| Crystal | Space group | Method | Result |
|---|---|---|---|
| TaNiRhPd | Pmmm | r2SCAN | zz component of the Ta electric-field-gradient tensor in its principal axis system 1.56 ×10²¹ V/m²; η of the EFG at Ta 0.69; magnitude of the Ta quadrupole coupling constant 120 MHz; frequency of the uppermost Ta NQR line 24.4 MHz; zz component of the Ni electric-field-gradient tensor in its principal axis system -4.48 ×10²¹ V/m²; η of the EFG at Ni 0.15 |
| CuAgZn₂ | No. 123 | r2SCAN | zz component of the Cu electric-field-gradient tensor in its principal axis system 1.40 ×10²¹ V/m²; η of the EFG at Cu 0.00; magnitude of the Cu quadrupole coupling constant 7.42 MHz; frequency of the uppermost Cu NQR line 3.71 MHz; zz component of the Ag electric-field-gradient tensor in its principal axis system 3.33 ×10²¹ V/m²; η of the EFG at Ag 0.00 |
| Dy₈CoGa₃ | No. 186 | r2SCAN | zz component of the Co electric-field-gradient tensor in its principal axis system 1.85 ×10²¹ V/m²; η of the EFG at Co 0.00; magnitude of the Co quadrupole coupling constant 18.7 MHz; frequency of the uppermost Co NQR line 4.02 MHz; zz component of the Ga electric-field-gradient tensor in its principal axis system 3.44 ×10²¹ V/m²; η of the EFG at Ga 0.69 |
| NaAlSi₃O₈ | No. 7 | r2SCAN | zz component of the Na electric-field-gradient tensor in its principal axis system 1.90 ×10²¹ V/m²; η of the EFG at Na 0.96; magnitude of the Na quadrupole coupling constant 4.77 MHz; frequency of the uppermost Na NQR line 2.73 MHz; zz component of the Al electric-field-gradient tensor in its principal axis system 0.27 ×10²¹ V/m²; η of the EFG at Al 0.58 |
| FeMo₂Se₄ | No. 2 | r2SCAN | zz component of the Fe electric-field-gradient tensor in its principal axis system 2.30 ×10²¹ V/m²; η of the EFG at Fe 0.36 |
| Eu₂MgVO₆ | No. 12 | r2SCAN | zz component of the Mg electric-field-gradient tensor in its principal axis system -0.28 ×10²¹ V/m²; η of the EFG at Mg 0.46; magnitude of the Mg quadrupole coupling constant 1.34 MHz; frequency of the uppermost Mg NQR line 0.386 MHz; zz component of the V electric-field-gradient tensor in its principal axis system -0.94 ×10²¹ V/m²; η of the EFG at V 0.83 |
| Ca2YMgS4 | P2/m | r2SCAN | zz component of the Y electric-field-gradient tensor in its principal axis system 1.29 ×10²¹ V/m²; η of the EFG at Y 0.64; zz component of the Mg electric-field-gradient tensor in its principal axis system 0.22 ×10²¹ V/m²; η of the EFG at Mg 0.81; magnitude of the Mg quadrupole coupling constant 1.05 MHz; frequency of the uppermost Mg NQR line 0.287 MHz |
| PtTeBr2 | P-1 | r2SCAN+rVV10 | zz component of the Te electric-field-gradient tensor in its principal axis system 49.9 ×10²¹ V/m²; η of the EFG at Te 0.37 |
| Y₂CoCdC | No. 123 | r2SCAN | zz component of the Y electric-field-gradient tensor in its principal axis system -12.8 ×10²¹ V/m²; η of the EFG at Y 0.33; zz component of the Co electric-field-gradient tensor in its principal axis system -8.78 ×10²¹ V/m²; η of the EFG at Co 0.00; magnitude of the Co quadrupole coupling constant 89.2 MHz; frequency of the uppermost Co NQR line 19.1 MHz |
| Sr₃PdGa₃Ge₂ | No. 189 | r2SCAN | zz component of the Ge electric-field-gradient tensor in its principal axis system -19.8 ×10²¹ V/m²; η of the EFG at Ge 0.00; magnitude of the Ge quadrupole coupling constant 94.0 MHz; frequency of the uppermost Ge NQR line 15.7 MHz |
| TlBe2(BO3)F2 | R32 | r2SCAN | zz component of the Tl electric-field-gradient tensor in its principal axis system 7.05 ×10²¹ V/m²; η of the EFG at Tl 0.00; zz component of the Be electric-field-gradient tensor in its principal axis system -0.125 ×10²¹ V/m²; η of the EFG at Be 0.00; magnitude of the Be quadrupole coupling constant 0.160 MHz; frequency of the uppermost Be NQR line 0.080 MHz |
| Ag₂HgICl₃ | No. 8 | r2SCAN+rVV10 | zz component of the I electric-field-gradient tensor in its principal axis system 55.5 ×10²¹ V/m²; η of the EFG at I 0.45; magnitude of the I quadrupole coupling constant 923 MHz; frequency of the uppermost I NQR line 267 MHz |
| La₂Pd₃Al₅ | No. 72 | r2SCAN | zz component of the La electric-field-gradient tensor in its principal axis system -1.79 ×10²¹ V/m²; η of the EFG at La 0.28; magnitude of the La quadrupole coupling constant 8.90 MHz; frequency of the uppermost La NQR line 1.89 MHz |
| EuMoO₄Cl | No. 2 | r2SCAN | zz component of the Mo electric-field-gradient tensor in its principal axis system 6.30 ×10²¹ V/m²; η of the EFG at Mo 0.10; magnitude of the Mo quadrupole coupling constant 3.35 MHz; frequency of the uppermost Mo NQR line 1.00 MHz; zz component of the Cl electric-field-gradient tensor in its principal axis system -5.40 ×10²¹ V/m²; η of the EFG at Cl 0.17 |
| TiCuSi | No. 189 | r2SCAN | zz component of the Ti electric-field-gradient tensor in its principal axis system -1.42 ×10²¹ V/m²; η of the EFG at Ti 0.40; magnitude of the Ti quadrupole coupling constant 8.51 MHz; frequency of the uppermost Ti NQR line 1.79 MHz; zz component of the Cu electric-field-gradient tensor in its principal axis system -0.31 ×10²¹ V/m²; η of the EFG at Cu 0.29 |
| Sc₆CAs₂ | No. 14 | r2SCAN | zz component of the C electric-field-gradient tensor in its principal axis system -0.49 ×10²¹ V/m²; η of the EFG at C 0.82; zz component of the As electric-field-gradient tensor in its principal axis system -5.85 ×10²¹ V/m²; η of the EFG at As 0.27; magnitude of the As quadrupole coupling constant 44.0 MHz; frequency of the uppermost As NQR line 22.3 MHz |
| CsNaSn₂I₆ | No. 146 | r2SCAN+rVV10 | zz component of the Cs electric-field-gradient tensor in its principal axis system 4.11 ×10²¹ V/m²; η of the EFG at Cs 0.00; magnitude of the Cs quadrupole coupling constant 0.341 MHz; frequency of the uppermost Cs NQR line 0.073 MHz; zz component of the Na electric-field-gradient tensor in its principal axis system 0.087 ×10²¹ V/m²; η of the EFG at Na 0.00 |
| Fe₂RuIr₉ | No. 123 | r2SCAN | zz component of the Fe electric-field-gradient tensor in its principal axis system -0.54 ×10²¹ V/m²; η of the EFG at Fe 0.60; zz component of the Ru electric-field-gradient tensor in its principal axis system -0.84 ×10²¹ V/m²; η of the EFG at Ru 0.47; magnitude of the Ru quadrupole coupling constant 9.33 MHz; frequency of the uppermost Ru NQR line 2.69 MHz |
| VW₃Mo₈ | No. 71 | r2SCAN | zz component of the V electric-field-gradient tensor in its principal axis system -0.45 ×10²¹ V/m²; η of the EFG at V 0.11; magnitude of the V quadrupole coupling constant 0.568 MHz; frequency of the uppermost V NQR line 0.122 MHz |
| FrAlTe₂ | No. 15 | r2SCAN+rVV10 | zz component of the Fr electric-field-gradient tensor in its principal axis system 9.91 ×10²¹ V/m²; η of the EFG at Fr 0.49; zz component of the Al electric-field-gradient tensor in its principal axis system 0.197 ×10²¹ V/m²; η of the EFG at Al 0.01; magnitude of the Al quadrupole coupling constant 0.699 MHz; frequency of the uppermost Al NQR line 0.210 MHz |
| C8H18Cl2N2O2Zn | P-1 | r2SCAN+rVV10 | zz component of the Zn electric-field-gradient tensor in its principal axis system -2.64 ×10²¹ V/m²; η of the EFG at Zn 0.12; magnitude of the Zn quadrupole coupling constant 7.78 MHz; frequency of the uppermost Zn NQR line 2.33 MHz |
| TiV₂Ru₅B₂ | No. 127 | r2SCAN | zz component of the Ti electric-field-gradient tensor in its principal axis system -1.21 ×10²¹ V/m²; η of the EFG at Ti 0.03; magnitude of the Ti quadrupole coupling constant 7.23 MHz; frequency of the uppermost Ti NQR line 1.55 MHz; zz component of the V electric-field-gradient tensor in its principal axis system 1.88 ×10²¹ V/m²; η of the EFG at V 0.44 |
| ZrRhIrGa | No. 119 | r2SCAN | zz component of the Ga electric-field-gradient tensor in its principal axis system 0.84 ×10²¹ V/m²; η of the EFG at Ga 0.00; magnitude of the Ga quadrupole coupling constant 3.49 MHz; frequency of the uppermost Ga NQR line 1.74 MHz |
| BaMgPt | No. 129 | r2SCAN | zz component of the Ba electric-field-gradient tensor in its principal axis system 1.34 ×10²¹ V/m²; η of the EFG at Ba 0.00; magnitude of the Ba quadrupole coupling constant 7.63 MHz; frequency of the uppermost Ba NQR line 3.81 MHz; zz component of the Mg electric-field-gradient tensor in its principal axis system 0.53 ×10²¹ V/m²; η of the EFG at Mg 0.00 |